Within r2SCAN meta-GGA, CaZn4Al2 in I4/mmm is found to have a ⟨V_Bader⟩(Ca) of 13.5 Å³, a ⟨V_Bader⟩(Zn) of 19.1 Å³ and a ⟨V_Bader⟩(Al) of 14.6 Å³.
Within r2SCAN meta-GGA, Ba2Au3In4Ge in P-4m2 is found to have an imaginary dielectric function ε_2 (interband only) at 3 eV of 11 and an imaginary dielectric function ε_2 (interband only) at 5 eV of 5.9.
Within r2SCAN+rVV10 shifted to the HSE06 gap, C12H13IN2O4 in #4 is found to have a refractive index extrapolated to infinite wavelength of 1.80, an optical dielectric constant of 3.26, an index of refraction at 589 nm of 1.86, a long-wavelength birefringence of 0.441, a Δn at 589 nm of 0.499 and a V_d of 19.
ordered VSe1.5S0.5 in #187 was studied in r2SCAN+rVV10, where its logarithmic derivative of the magnetic moment with respect to volume equals 0.40 and its bulk modulus equals 34.9 GPa.